Computed values

At the WC level, Lu3InO4F4 in P1 (remark: doubtful: it includes the strain energy of another functional's geometry) shows a formation energy of -3.48 eV per atom.